Task: estimate the RPBE//rev-vdW-DF2 result for MoO$_2$(NH)Cl$_2$(ad) → MoO$_2$(NH)Cl(ad) + Cl(ad) on β-Mo$_2$N(001) (Mo/N-terminated).
Answer: activation barrier from the adsorbed reactant 0.09 eV

Q: What does r2SCAN+rVV10//rev-vdW-DF2 give for the reaction RuF* → Ru* + F* on Ru(0001) precovered with 23.6 B per nm² (1.02 nm² cell) (remark: the same calculation in rev-vdW-DF2 missed its lab check on clean surfaces' barriers; the layer has a lower arrangement that the search missed; the search may have missed a lower arrangement of the layer; only an estimate, as no saddle converged)?
A: The activation barrier from the adsorbed reactant is 0.05 eV and the energy of the transition state less that on the clean surface, both relative to the gas is -2.26 eV.